Simulation summary

PBEsol ΔSCF on r²SCAN+rVV10 geometries run on fully NH-covered TiN(111), with NH on the N sites that continue the bulk lattice, F atom (in F5W; bonded to W) of the adsorbed product of the step N-H* + WF6 → N-WF5* + HF, areal coverage of 1.08 per square nanometer (remark: its lab check passed, but had no case like this; an idealized termination; the product may have lower forms; a charge-transfer final state, so the main line may lie higher) finished: F 1s core-level binding energy relative to EF (calibrated against one experimental peak) = 683.72 eV
r²SCAN ΔSCF on r²SCAN+rVV10 geometries run on hydroxylated (0001) surface of hexagonal La2O3 with 10.0 OH groups per nm², F atom (in F5W; bonded to W, and to 2 La of the surface) of the adsorbed product of the step O-H* + WF6 → O-WF5* + HF, areal coverage of 0.83 per square nanometer (remark: its lab check passed, but had no case like this; one of several forms of this termination; the surface is metastable, as it has a lower form; the product may have lower forms; a little less sure, as it converged slowly) finished: F 1s binding energy (referenced to the vacuum level of the adsorbate-free surface, calibrated to one measured line) = 687.96 eV